Calculations on CsTmS2 (P6_3/mmc) with r2SCAN and r2SCAN+rVV10 yield a static k value of 11.1.

With DFT (r2SCAN), we obtain for BaPbF6 (R-3) a static k value of 9.7.

With r2SCAN+rVV10 and HSE06, we obtain for AmI2 (P21/c) a static k value of 8.5.

Calculations on Zn3In2S6 (P3m1) with r2SCAN and r2SCAN+rVV10 yield a static k value of 12.5.

With DFT (r2SCAN), we obtain for ZnSnTeO6 (P321) a static k value of 12.1.

With r2SCAN+U and HSE06, we obtain for GaMoF6 (R-3) a static k value of 5.2.

With r2SCAN and HSE06, we obtain for KNaEuTaO5 (P4/nmm) a static k value of 12.2.

With r2SCAN+U and HSE06, we obtain for Sr2FeScO5 (Cmc21) a static k value of 17.2.

Calculations on CoAs2O6 (P-31m) with PBEsol+U yield a static k value of 11.5.

With r2SCAN+rVV10 and PBEsol+U, we obtain for AgVP2S6 (P2/c) a static k value of 13.7.

With r2SCAN+U and HSE06, we obtain for La3Mo2O10 (P1) a static k value of 23.8.

Calculations on MnO(SeO4) (C2/c) with r2SCAN+U and HSE06 yield a static k value of 16.4.

Calculations on Cu2MgRh4S8 (R-3m) with DFT (r2SCAN) yield a static k value of 21.1.

Calculations on szomolnokite (FeSO4·H2O) with r2SCAN+U and HSE06 yield a static k value of 6.8.

With DFT (r2SCAN), we obtain for Rb2MoAs2O9 (P-1) a static k value of 8.8.

Calculations on CdZnTeSe (I2_12_12_1) with r2SCAN and r2SCAN+rVV10 yield a static k value of 10.3.